| Compound | Space group | Case | Method | Remark | Result |
|---|---|---|---|---|---|
| ordered Sn0.1Ge0.6Si0.3 | R3m | neutral Ge vacancy (VGe) (site 4 of 6), 30-atom supercell | PBE | doubtful: it relaxed to a cell whose proportions differ from the given one's by over 8% | N(E) within ~0.4 eV of E_F 0.210 states/eV per atom |
| layered lithium cobalt dioxide | R-3m | (11-20)-oriented surface, 5.7 Å thick | PBEsol | doubtful: it includes the strain energy of another functional's geometry | surface formation energy 2.2 J m-2 |
| SnSSe | C2/m | free-standing 2D crystal, 1 layer thick | PBE+D3(BJ) | - | enthalpy of formation -0.4 eV/atom |
| B2 TaW | - | (110)-oriented surface, 6.9 Å thick | PBE | - | surface formation energy 3.0 J m-2 |
| magnesium aluminium oxide | R3m | Hg on the Al site (HgAl) (4-fold site), substituted fraction x = 1/8 | PET-OMat-S (machine-learned potential) | - | ΔE_sub 7.6 eV |
| AlB3N4 | P-43m | - | revPBE | - | mixing energy relative to BN and AlN in the F-43m structure 300.9 meV per atom |
| Bi4PO4Cl | C2/m | (010) surface, 3.8 Å film | PBEsol | - | mean nearest-neighbour distance 2.236 angstrom; film thickness measured between the outermost atomic centers 2.191 angstrom; minimum interatomic distance 2.053 angstrom |
| wurtzite gallium monoarsenide | - | (10-10)-oriented surface, 6.9 Å thick | r2SCAN | - | mean nearest-neighbour distance 2.402 angstrom; film thickness measured between the outermost atomic centers 5.139 angstrom; minimum interatomic distance 2.364 angstrom |